| compound | space group | system | functional | remark | result | experiment |
|---|---|---|---|---|---|---|
| SrZrTeO6 | P312 | 6 GPa | r²SCAN | - | volume 14.0 Å^3/atom | - |
| LaPdCuZn | R3m | - | r²SCAN | - | ΔHf -0.51 eV per atom | - |
| CoCu | R-3m | 10 GPa | PBEsol | - | DOS within ~0.2 eV of EF 0.979 states/eV per atom; ⟨vF⟩ 3.426 10⁵ m/s; spin polarisation near the Fermi level -63.61 %; maximum atom-resolved spin moment 1.488 Bohr magnetons | - |
| Ba4PbSeI2 | P2/m | (001) in-plane biaxial strain of -4.5% | r²SCAN | - | maximum first-shell Pb–neighbour separation r_max 3.361 Å; out-of-plane strain normal to (001) 4.094 % | - |
| PtPd2In | P4/mmm | - | PBEsol | without LO-TO splitting | highest-frequency Γ mode without LO–TO splitting 200 cm⁻¹ | - |
| Ti3GeN2 | P63/mmc | - | WC | - | DOS within ~0.4 eV of EF 0.458 states/eV per atom | - |
| Cs3RbRhO4 | Cm | - | r²SCAN | - | volume 23.8 Å^3/atom | - |
| MnGeTe3 | R-3 | nonmagnetic calculation | HSE06 | - | calculated energy gap 0.00 eV | - |
| ScPtCo2 | P4/mmm | - | AM05 | - | magnetic moment per atom 0.69 Bohr magnetons per atom | - |
| Ti4AlSn | P-6m2 | - | SevenNet-0 (machine-learned potential) | without LO-TO splitting | highest-frequency Γ mode without LO–TO splitting 258 cm⁻¹ | - |
| LaIrSn2 | Cmcm | - | HISS | - | calculated energy gap 0.00 eV | - |
| CaLiBi | P4/nmm | - | LDA | - | conduction-band effective mass 0.52 m_e | - |
| Ni3Pd3InSn | Pm | - | r²SCAN | - | length of lattice vector a 5.490 Å; b 4.393 Å; c 5.514 Å; mass density 10.48 g/cm³; mean distance to the closest neighbouring atom 2.648 Å; β (conventional cell) 119.7 degrees | - |
| W3FeS4 | P-1 | - | PBEsol | - | DOS within ~0.4 eV of EF 0.496 states/eV per atom; spin polarisation near the Fermi level -15.98 %; maximum atom-resolved spin moment 2.775 Bohr magnetons | - |
| MnFe3Al2 | P-3m1 | - | SevenNet-l3i5 (machine-learned potential) | - | volume 11.6 Å^3/atom | - |
| RuF2I2 | Cmmm | - | LDA | - | magnetic moment per atom 0.00 Bohr magnetons per atom | - |
| Ni4AgSe8 | F-43m | - | r2SCAN+rVV10 | - | DOS within ~0.4 eV of EF 0.538 states/eV per atom | - |
| HfNbCS | P-3m1 | - | r²SCAN | - | volume 14.3 Å^3/atom | - |
| CsCuSe | P63/mmc | same cell size and shape as TlCuSe | r²SCAN | - | C33 104.1 GPa; C44 41.22 GPa; Voigt-Reuss-Hill Poisson ratio ν_VRH 0.302; longitudinal wave velocity of the polycrystalline aggregate 4.411 km/s; polycrystalline shear wave velocity 2.348 km/s; θD from elastic constants 271.2 K | - |
| GeH3Cl | Cmc21 | 1 GPa | MS0 | - | calculated energy gap 5.38 eV | - |
| Sc2Nb6AsP3 | Amm2 | - | r²SCAN | - | ΔHf -0.91 eV per atom | - |
| GeSiC | P-3m1 | - | r2SCAN+rVV10 | - | length of lattice vector a 3.046 Å; c 11.03 Å; mass density 4.225 g/cm³; mean distance to the closest neighbouring atom 1.912 Å; d_min(C–first shell) 1.862 Å; maximum first-shell C–neighbour separation r_max 2.014 Å | - |
| ordered Ga0.6Al0.4As | I-4m2 | uniaxial strain ∥ [100]: +3% | AM05 | - | calculated direct gap Eg,dir 0.740 eV | Ga0.6Al0.4As (alloy, F-43m): band gap = 1.92 eV (film, 296 K, band-edge photoluminescence peak energy, composition by AES) |
| Ta4TiC5 | R-3m | - | PET-OMat-S (machine-learned potential) | - | bulk modulus K 300 GPa | - |